DFT results

Formula, Space group, Case, Theory, Remark, Result
rhombohedral Hf2BTe, R-3m, "neutral V_Te, 28-atom cell", MS-PBEl, -, density of states within about 0.4 eV of the Fermi level 0.411 states/eV per atom
cubic ZrRhAs, F-43m, "(110) face, 10.7 Å film", DFT (PBEsol), -, surface energy 1.9 J/m²
Al2O3, Pbcn, "Te substituting for Al, 1 in 16", r2SCAN+D3(BJ), -, net spin moment of the cell 1 μB; largest spin moment on one atom 0.215 μB
CaAu2GaAl, -, "(100) film, about 8 Å thick, with In for the outermost Al", hybrid DFT (HSE06), -, calculated band gap 0.0 eV
roquesite (copper indium sulfide), -, "Ru_In, 1 in 8", DFT (r2SCAN), -, calculated gap between filled and empty levels 0.000 eV
NdPdGe2, Cmcm, -, hybrid DFT (HSE06), -, net moment 0.8 μB per atom
rhombohedral BaVF6, R-3, "(11-20) face, 7.4 Å film", DFT (r2SCAN), -, mean distance to the nearest neighbour 1.955 Å; distance between the film's outermost nuclei 6.295 Å; shortest distance between two atoms 1.792 Å
tetragonal Ba2AuGa3Al4, P-4m2, "La_Ba, 1 in 8", r2SCAN+rVV10+SOC, doubtful: it includes the strain energy of another functional's geometry, substitution energy -0.7 eV
GdPtSi, I41md, "(110) surface, 5.8 Å film", hybrid DFT (HSE06), -, density of states within about 0.2 eV of the Fermi level 0.450 states/eV per atom; spin polarisation near the Fermi level -14.65 %; largest spin moment on one atom 7.148 μB
tetragonal Ir2PtNiAl4, P4mm, "(110) face, 6.2 Å film", hybrid DFT (HSE06), -, work function 5.0 eV
orthorhombic HfZr2TiSi8, Amm2, -, DFT (r2SCAN), -, density of states within about 0.4 eV of the Fermi level 0.253 states/eV per atom
monoclinic CoCuAu2In2, C2/m, -, PET-OMat-S (machine-learned potential), -, energy of mixing from CuAuIn and CoAuIn in the Imma structure -14.22 meV/atom